Ge₄Se₉ in Pca2₁, S_Se, 4a site, fractional coordinates 0.18, 0.54, 0.81, growth limit where the defect forms most readily
functional: r2SCAN+rVV10 with HSE06 band edges
formation energy at the VBM for charge state +2: 0.94 eV
formation energy at the VBM for charge state 0: -0.02 eV

Cd₄TeSe₃ in R3m, Hᵢ, in the growth regime where the defect forms most readily
functional: r2SCAN+rVV10 with HSE06 band edges
formation energy at the VBM for charge state +1: 1.24 eV
formation energy at the VBM for charge state 0: 2.14 eV
formation energy at the VBM for charge state -1: 3.05 eV

SrNi₄O₈ in R3̄m, (011̄5)-oriented surface, outermost layer 2 O, subsurface 2 Ni, from the bulk band edges
functional: r2SCAN+U
electron affinity χ: 6.08 eV

RuGa₃ in P4₂/mnm, (001)-oriented surface, outermost layer RuGa, subsurface Ga and, on the other side, outermost layer Ga, subsurface Ga
functional: r²SCAN
surface energy averaged over both terminations: 1.68 J/m^2
mean direction-averaged surface stress (tensile positive): 0.5 N/m